BeGa2SnAs4 in Pmn21, #31 | r²SCAN | G 47 GPa | elastic modulus (E) 115 GPa
Ce7BiO16 in Fm-3m, #225 | r²SCAN | G 75 GPa | elastic modulus (E) 198 GPa
GeAs2O5 in P21, #4 | r²SCAN | G 7 GPa | elastic modulus (E) 18 GPa
PbGe2O6 in P-31m, #162 | r2SCAN+rVV10 | G 100 GPa | elastic modulus (E) 256 GPa